- Sr2Pt3Al4Ge (P-4m2), Sn substituting for Ge, 1 in 4: vdW-DF3-opt2 (remark: doubtful: it includes the strain energy of another functional's geometry) substitutional energy 0.26 eV
- Ba2SrCaTe4 (P2/m): DFT (r2SCAN) harmonic mean of the directional hole effective masses 0.418 m0, GH 20.32 GPa, polycrystalline Young's modulus (Hill) 50.79 GPa, Poisson's ratio (Hill) 0.249, polycrystalline longitudinal sound velocity 3.562 km s⁻¹, speed of sound (shear waves, polycrystal) 2.057 km s⁻¹
- Sc3Ti3FeBiSb (P-6): PET-OMat-S (machine-learned potential) bulk modulus 88 GPa
- YF3 (P-3c1), La substituting for Y, 1 in 6: hybrid DFT (HSE06) calculated maximum gap around the Fermi energy 9.898 eV, calculated energy gap between occupied and unoccupied states 9.898 eV
- In3BiS6 (P21/m, #11): DFT-LDA electron effective mass 0.41 m0
- Y3CuAl3 (P-1), neutral Cu-on-Al antisite (next to 3 Cu), 28-atom cell: DFT (r2SCAN) mean density of states in a window of roughly ±0.4 eV centred on EF 0.755 states/eV per atom
- TiHf2Se2Te4 (C2/m, #12), isolated sheet, number of layers: 2: vdW-DF3-opt2 workfunction 5.11 eV
- PdMn2Sc3Ge3 (Amm2, #38): MACE-MPA-0 (machine-learned potential) (remark: not the ground state) bulk modulus 83 GPa
- SrMg2SnSi (I4mm), Ga substituting for Sn, 1 in 5: DFT (r2SCAN) a-axis lattice constant 4.601 Å, lattice constant c 11.74 Å, avg. dopant–NN distance (5 neighbors) 2.729 Å, relative change in mean atomic volume -1.745 %
- SnHgAg2S3Te (Cm, #8), (0 1 0) slab, thickness t = 16.3 Å: HISS calculated E_gap 1.87 eV
- Ni5TiSi (P4/mmm, #123), Si_{Ti}[0], 28-atom supercell: DFT (PBEsol) mean density of states in a window of roughly ±0.4 eV centred on EF 0.299 states/eV per atom
- AuTa (P4/mmm, #123), (1 0 1) slab, thickness t = 11.8 Å: DFT (r2SCAN) surface energy per unit area 1.86 J/m2
- HfSe3, S_{Se} (3-fold site) in a sheet, sublattice concentration 1/48: HISS ionisation energy 6.13 eV
- Ga4NP2As (Cm, #8), (0 1 0) slab, thickness t = 9.3 Å: DFT (PBEsol) ionisation energy 5.29 eV
- Sr2SeI2 (C2/m, #12): rev-vdW-DF2 bulk modulus 18 GPa
- AlCu11 (P-62m, #189), (10-10) slab, thickness t = 3.8 Å: DFT (PBEsol) mean density of states in a window of roughly ±0.2 eV centred on EF 0.364 states/eV per atom